Compound, Space group, System, Theory, "Near-Fermi-level density of states (DOS, window half-width ≈ 0.4 eV) [states/eV per atom]"
SiPb, P63mc, "antimony replacing lead, on 1 of 18 sublattice sites", LDA, 0.146